First-principles data

compound & symmetry & case & method & remark & result \\
\hline
Ni3Cu3Sn2 & R-3m & at 5 GPa & PBE & - & atomic volume 13.3 Å³/atom \\
CrBr2 & C2/m & - & LDA (VWN) & not the ground state & highest spin magnetic moment among all atomic sites 3.544 μ_B \\
La2 Ni1 O6 Si1 & #2 & - & PW91 & doubtful & CBM effective mass 2.36 m_0 \\
GaAl2As3 & Cm & Cm order with 44% unlike pairs & MACE-MPA-0 (machine-learned potential) & - & energy per atom referenced to the Cm-ordered phase with 39% unlike pairs 0.215 meV per atom \\
Ag2NiSn & P4/nmm & -1.5% biaxial strain in the (001) plane & PBEsol & - & atomic volume 16.0 Å³/atom \\
La1 O4 Ta1 & #13 & - & PBE & - & calculated Eg 3.93 eV \\
Si2 Ta1 Ti1 & #6 & at 2.5 gigapascals & r2SCAN & - & atomic volume 14.9 Å³/atom \\
ordered Ta0.5Nb0.5C & #187 & P-6m2-ordered, unlike-pair fraction 25% & rev-vdW-DF2 & - & electronic density of states near the Fermi level (within about 0.4 eV) 0.753 states/eV per atom \\